Crystal; Space group; Method; Remark; Heat of formation [eV per atom]
Co7Ge3; C2/m; HSE06; doubtful: it includes the strain energy of another functional's geometry; 0.0
Cu2Pd3O8; Imm2; WC; doubtful: it includes the strain energy of another functional's geometry; -0.4
CaScSb; I4/mmm; mBEEF; doubtful: it includes the strain energy of another functional's geometry; -0.9
Ca2Sr4SSe3Te2; C2/m; SG4; -; -1.8